Q: What does PBEsol on HSE06 geometries give for the calcium-carbon pair (CaAl–CAl) in sapphire (Al2O3) (charge -3, spin 1/2, about C1 symmetry, nucleus: O with 4 Al at 1.85 to 1.99 Å, 2.39 Å from the atom with the most spin)?
A: The ¹⁷O A_iso is -19.6 MHz, the axial component of the ¹⁷O hyperfine tensor, (A∥ − A_iso)/2 is -5.27 MHz, the ¹⁷O quadrupolar coupling constant CQ is 2.41 MHz and the spin-up minus spin-down electron count in the atom's Voronoi cell is 0.033 electrons.

Q: What does DD-PBE0 on HSE06 geometries give for the nitrogen-lanthanum pair (NO–LaHf) in monoclinic HfO2 in No. 14 (charge -1, spin 1/2, on the O site with 4 Hf at a mean 2.20 Å, about C1 symmetry, nucleus: O with 4 Hf at 2.11 to 2.32 Å, 2.58 Å from the atom with the most spin) (remark: this charge is never the stable one)?
A: The ¹⁷O A_iso is -14.8 MHz, the axial component of the ¹⁷O hyperfine tensor, (A∥ − A_iso)/2 is -5.74 MHz, the ¹⁷O quadrupolar coupling constant CQ is -0.82 MHz and the spin-up minus spin-down electron count in the atom's Voronoi cell is 0.033 electrons.